Simulation summary

formula	symmetry	theory	remark	reciprocal of the direction-averaged inverse hole effective mass [m0]
ZrBrCl	P21/m	LDA	doubtful: the gap is so narrow that the bands may be inverted	0.790
rhombohedral ScNa2O6I	R-3	LDA	-	3.554
BaNb2O6	C2/m	PBEsol	doubtful	1.331
monoclinic NbSr4Sb3O14	Cm	PBEsol	doubtful	1.579